Computed values

## glaserite-type K3ScV2O8, electron transport
HSE06 with spin–orbit coupling results
Seebeck coefficient α for a doping density of 1e+18/cm³ at 300 K: -605 uV/K
Seebeck coefficient α for a doping density of 1e+19/cm³ at 300 K: -408 uV/K
Seebeck coefficient α for a doping density of 1e+20/cm³ at 300 K: -220 uV/K
Seebeck coefficient α for a doping density of 1e+21/cm³ at 300 K: -77 uV/K

## rhombohedral CsNdTe2 (space group R-3m), electron transport
HSE results
highest power factor normalised by the relaxation time at 300 K: 12 ×10¹⁰ W/(m K² s)
highest power factor normalised by the relaxation time at 600 K: 33 ×10¹⁰ W/(m K² s)
highest power factor normalised by the relaxation time at 900 K: 58 ×10¹⁰ W/(m K² s)

## tetragonal NaMg4V3O12 (space group I-42d)
r²SCAN results
frequency of the most intense Raman mode: 890 cm^-1
integrated intensity of the strongest Raman line as a percentage of the total: 29
differential Raman cross section per unit volume of the strongest line: 170 ×10⁻⁹ per cm per sr
Raman efficiency summed over all modes: 610 ×10⁻⁹ per cm per sr
mean optical dielectric constant: 3.46

## β-tellurium dioxide (space group Pbca), holes
HSE06 with spin–orbit coupling results
Seebeck coefficient α for a doping density of 1e+18/cm³ at 300 K: 534 uV/K
Seebeck coefficient α for a doping density of 1e+19/cm³ at 300 K: 340 uV/K
Seebeck coefficient α for a doping density of 1e+20/cm³ at 300 K: 175 uV/K
Seebeck coefficient α for a doping density of 1e+21/cm³ at 300 K: 78 uV/K